| Crystal | Space group | Functional | Volume, as a learned potential alone relaxes it [Å³ per atom] | Formation energy, as a learned potential alone relaxes it [eV per atom] | Energy above rivals, as a learned potential alone relaxes it [meV per atom] |
|---|---|---|---|---|---|
| La3Pd12Sb | Im-3m | a learned potential, which relaxed it where DFT didn't | 17.47 | -0.713 | 53 |
| La2SnSbTe2 | P-4m2 | a learned potential, which relaxed it where DFT didn't | 30.34 | -1.375 | 18 |
| MoRuZn | P-3m1 | a learned potential, which relaxed it where DFT didn't | 14.51 | 0.044 | 132 |
| Cs3AuHg | R3c | a learned potential, which relaxed it where DFT didn't | 54.97 | -0.117 | 54 |
| CsLiAu2 | P4/nmm | a learned potential, which relaxed it where DFT didn't | 29.75 | -0.122 | 199 |
| CsPt3Tl4 | R-3m | a learned potential, which relaxed it where DFT didn't | 29.80 | -0.059 | 86 |
| La2NiCu2Bi4 | P4mm | the learned potential PET-OMATPES, at its own relaxed structure and not DFT's | 24.68 | -0.500 | 77 |
| LuMg4Ga3 | P4/mmm | a learned potential, which relaxed it where DFT didn't | 21.39 | -0.190 | 98 |